DFT results

Calculations on Na on C's site in 3C-SiC in F-43m (charge +3, Na relaxed off the site, no free-carrier scattering, 1e20 defects/cm³) with PBEsol (partly with r²SCAN force constants) + T-matrix and Boltzmann transport (remark: the same calculation in r2SCAN missed its lab check on dopants that give free carriers; the defect's scattering is probably a little low; from a small supercell, whose images affect the defect strongly; rough, as a distortion around the defect is nearly unstable) yield an average inverse relaxation time for phonon-defect scattering at 2 THz (force-constant change ΔK only) of 22 ns⁻¹, an average inverse relaxation time for phonon-defect scattering at 3 THz (force-constant change ΔK only) of 110 ns⁻¹, an average inverse relaxation time for phonon-defect scattering at 4 THz (force-constant change ΔK only) of 27 ns⁻¹, an average inverse relaxation time for phonon-defect scattering at 6 THz (force-constant change ΔK only) of 45 ns⁻¹, an average inverse relaxation time for phonon-defect scattering at 8 THz (force-constant change ΔK only) of 140 ns⁻¹ and an average inverse relaxation time for phonon-defect scattering at 12 THz (force-constant change ΔK only) of 140 ns⁻¹.